When HgIn2I8 (C2/m, monoclinic) is calculated with r2SCAN+rVV10, the V_zz(Hg) is 11.2 ×10²¹ V/m², the asymmetry parameter η of the Hg EFG tensor is 0.00, the absolute value of eQV_zz/h at the mercury nucleus is 105 MHz and the maximum mercury nuclear quadrupole resonance (NQR) frequency is 52.4 MHz. Experimentally, EuHg (Pm-3m) has a Curie-Weiss temperature of 11 K (CsCl type). When EuHg (Pm-3m) is calculated with r2SCAN+U, the antiferromagnetic transition temperature is 150 K, the mean-field ordering temperature is 175 K, the Curie–Weiss θ is -28 K, the spin wave (SW) bandwidth W_SW is 19 meV, the spin-wave velocity along the fastest direction is 6.4 km s⁻¹ and the min. magnon speed is 4.2 km s⁻¹. We ran r²SCAN on iridium-193 Mössbauer spectra of RbIrPbH6 (P3m1, trigonal) and found that its QS(Ir) is -1.23 mm/s, its V_zz(Ir) is -7.95 ×10²¹ V/m² and its asymmetry parameter η of the Ir EFG tensor is 0.00. We ran r2SCAN with HSE06 band edges on a native boron interstitial (B_i) in beta-potassium borohydride (in equilibrium with the phases into which the crystal would decompose) (remark: further charges may be stable) and found that its defect formation energy with E_F halfway between the VBM and CBM is 2.60 eV. We ran r²SCAN on the Ge–a-Sc0.9Si0.1O1.55 interface (remark: a learned potential made the glass; this method failed its lab check) and found that its dielectric layer mass density is 3.573 g/cm3 and its high-frequency dielectric constant of the insulator is 3.965. We ran r²SCAN on La5Si2P2 (Cmce) and found that its Curie temperature is 9.7 K, its mean-field ordering temperature is 16 K, its Curie–Weiss θ is 16 K and its spin wave (SW) bandwidth W_SW is 25 meV. We ran GW (G0W0 from r2SCAN) on kesterite Ag2ZnSnTe4 and found that its calculated direct gap E_g^dir is 0.97 eV, its calculated band-gap energy (incl. SOC) is 0.79 eV and its calculated min. direct gap (incl. SOC) is 0.79 eV. We ran r²SCAN on Sr3ZnPtO6 (R-3c) and found that its linear thermal expansion coefficient α_a at 300 K is 14.4 ×10⁻⁶ K⁻¹, its thermal expansion coefficient along the b axis at 300 K is 14.4 ×10⁻⁶ K⁻¹ and its linear thermal expansion coefficient along the c axis at 300 K is 12.0 ×10⁻⁶ K⁻¹. We ran r2SCAN+rVV10 on a tetragonal NbAs(001)/tetragonal Zr3GeO8(001) junction and found that its interface dipole barrier is 0.00 eV. When p-type carriers in K5AuAs2 (P63/mmc, hexagonal) is calculated with HSE06 + spin-orbit coupling, the highest power factor normalised by the relaxation time at 300 K is 17 ×10¹⁰ W/(m K² s), the highest power factor normalised by the relaxation time at 600 K is 19 ×10¹⁰ W/(m K² s) and the highest power factor normalised by the relaxation time at 900 K is 19 ×10¹⁰ W/(m K² s). We ran r2SCAN with HSE06 band edges on a substitutional manganese impurity at the calcium site (Mn_Ca) in Ba2CaC6O6N6 (R-3, rhombohedral) (in equilibrium with the phases into which the crystal would decompose) (remark: further charges may be stable) and found that its defect formation energy with E_F halfway between the VBM and CBM is 0.72 eV. When the 193Ir Mössbauer spectrum of HfMnIr2 (Pmmm) is calculated with r²SCAN, the QS(Ir) is 2.03 mm/s, the V_zz(Ir) is 11.5 ×10²¹ V/m² and the asymmetry parameter η of the Ir EFG tensor is 0.96.